Computed values

Fe4Ir in I4/m, #87 by r²SCAN -> ε2 at 3 eV excluding the intraband (Drude) term 17, ε2 at 5 eV excluding the intraband (Drude) term 6.8
TaPd3Au4 in C2/m, #12 by r²SCAN -> shortest Pd–Pd distance 2.71 Å, shortest Au–Au distance 2.80 Å, closest Ta–Au contact distance 2.80 Å, closest Ta–Pd contact distance 2.81 Å
SrIn2Al2 in I4/mmm, #139 by r²SCAN -> density of states at the Fermi level 0.18 per eV per atom
AgCm3SnS7 in P63 by r²SCAN -> average volume of silver atoms by Bader partitioning 17.9 Å3, Bader basin volume averaged over Cm sites 19.5 Å3, average volume of tin atoms by Bader partitioning 16.2 Å3, average volume of sulfur atoms by Bader partitioning 25.4 Å3
Tl3MoF7 in Cm, #8 by r2SCAN+U -> ΔHf -2.35 eV per atom
SrAg3Al in Cmcm, #63 by r²SCAN -> density of states at the Fermi level 0.37 per eV per atom
KLi2As in Pmmn, #59 by r²SCAN -> Vzz at the K nucleus 0.99 ×10²¹ V/m², EFG asymmetry (K) 0.91, absolute value of eQV_zz/h at the potassium nucleus 1.45 MHz, highest pure quadrupole resonance frequency of potassium 0.817 MHz, Vzz at the Li nucleus 0.30 ×10²¹ V/m², EFG asymmetry (Li) 0.02
K3IBrCl in P21/m, #11 by r2SCAN+rVV10 -> calculated smallest direct gap including spin–orbit coupling (SOC) 4.43 eV
TaPt3 in Pmmn by r²SCAN -> 5d-projected local density of states at the Fermi level per eV per tantalum atom 0.61, 5d-projected local density of states at the Fermi level per eV per platinum atom 0.32
Co2AsTe in P-6m2, #187 by r²SCAN -> ε2 at 0.5 eV excluding the intraband (Drude) term 126, ε2 at 0.75 eV excluding the intraband (Drude) term 48, ε2 at 1 eV excluding the intraband (Drude) term 27, ε2 at 1.25 eV excluding the intraband (Drude) term 22, ε2 at 1.5 eV excluding the intraband (Drude) term 28, ε2 at 2 eV excluding the intraband (Drude) term 18
UGe2 in Cmmm, #65 by r²SCAN -> average Bader charge of U 1.38 e, average Bader charge of Ge -0.69 e
LiCdBO3 in P-1, #2 by r²SCAN -> rate of change of the band gap with pressure 47.0 meV/GPa, calculated volumetric deformation potential of the energy gap -3.76 eV, calculated V(∂Eg^dir/∂V) -1.97 eV, K 80.1 GPa
RbPH in P1, #1 by r2SCAN+rVV10 shifted to the HSE06 gap -> 589 nm refractive index along an indicatrix axis inclined at 36° to b 1.86, refractive index n at 9° from [100] (λ = 589 nm) 1.88, n at 589 nm along the indicatrix axis 47° from the crystallographic c axis 2.11
Rb2TlFeCl6 in R-3m, #166 by r2SCAN+U+rVV10 -> energy separation to the next valence band of the same spin 0.57 eV
MgAg3Au2 in R32, #155 by r²SCAN -> mean atomic volume 17.4 Å³ per atom
KIn2AlCl6 in P-3m1, #164 by r2SCAN+rVV10 -> mean atomic volume 31.3 Å³ per atom
Cs5IrO6 in C2/m, #12 by r²SCAN -> ρλ along the worst axis 304 ×10⁻¹⁶ Ω m², charge-current spin polarization Pj 100 %
Zr6CrTe2 in P-62m, #189 by r²SCAN (remark: metallic, and in good metals electrons carry most of the heat) -> Pugh's ratio B/G 2.13, longitudinal wave speed cL 4.90 km/s, shear wave velocity 2.63 km/s, average sound velocity 2.94 km/s, θD 313 K, minimal lattice thermal conductivity (k_min) 0.73 W/m·K
Sr3Sn2MoO9 in C2/m, #12 by r2SCAN+U -> energy separation to the next valence band of the same spin 0.00 eV
Ca4AuBi in P21/m by r²SCAN -> absorption cross section per unit volume of a small sphere in water from 400 to 700 nm 24 μm²/μm³, absorption cross section per unit volume of a small sphere in water from 700 to 1350 nm 7.8 μm²/μm³
BaNi2S3 in Cmcm by r²SCAN -> absolute value of eQV_zz/h at the nickel nucleus 16.5 MHz, highest pure quadrupole resonance frequency of nickel 8.29 MHz
BaSr2Au2 in P4/mbm, #127 by r²SCAN -> ε2 at 0.5 eV excluding the intraband (Drude) term 71, ε2 at 0.75 eV excluding the intraband (Drude) term 43, ε2 at 1 eV excluding the intraband (Drude) term 31, ε2 at 1.25 eV excluding the intraband (Drude) term 24, ε2 at 1.5 eV excluding the intraband (Drude) term 17, ε2 at 2 eV excluding the intraband (Drude) term 8.8
Sc4FePd3 in P4/mmm, #123 by r²SCAN -> incompressibility 100 GPa
Bi2CuSbO6 in P21/c, #14 by r²SCAN -> average Bader charge of Bi 1.96 e, average Bader charge of Cu 0.73 e, average Bader charge of Sb 2.99 e, average Bader charge of O -1.27 e
V2CoRh3 in Cmmm by r²SCAN -> average Bader charge of V 1.18 e, average Bader charge of Co 0.05 e, average Bader charge of Rh -0.80 e
Na4Ge2Se5 in P-1, #2 by r2SCAN+rVV10 -> effective mass mn* for electrons 4° away from the a axis 0.37 m_0, electron effective mass at 10° from the normal to the ab plane 0.48 m_0, me* at 6° from the (010) plane normal 4.0 m_0
Cs4BaU3S12 in Im-3m, #229 by r2SCAN+rVV10 -> Vzz at the Cs nucleus 3.82 ×10²¹ V/m², EFG asymmetry (Cs) 0.00, absolute value of eQV_zz/h at the cesium nucleus 0.317 MHz, highest pure quadrupole resonance frequency of cesium 0.068 MHz, Vzz at the Ba nucleus 0.00 ×10²¹ V/m²
K6Be8O11 in P-1, #2 by HSE -> calculated band gap 5.21 eV
Hf2SeS2 in Immm, #71 by r²SCAN -> 5d-projected local density of states at the Fermi level per eV per hafnium atom 0.74, 4p-projected local density of states at the Fermi level per eV per selenium atom 0.18, 3p-projected local density of states at the Fermi level per eV per sulfur atom 0.099
Pd3Au8 in C2/m, #12 by r²SCAN -> incompressibility 163 GPa
CoRuIr in Cmcm, #63 by r²SCAN -> ωp 4.36 eV, rms band velocity at the Fermi level 2.98 ×10⁵ m/s, ρ·λ 8.74 ×10⁻¹⁶ Ω m², ωp,min 2.78 eV, max. plasma freq. 5.13 eV, product of resistivity and electron mean free path along the most favourable axis 6.59 ×10⁻¹⁶ Ω m²
C12H10CuN12 in P-1, #2 by r2SCAN+rVV10 -> average Bader charge of Cu 1.21 e, average Bader charge of C 1.06 e, average Bader charge of N -1.37 e, average Bader charge of H 0.26 e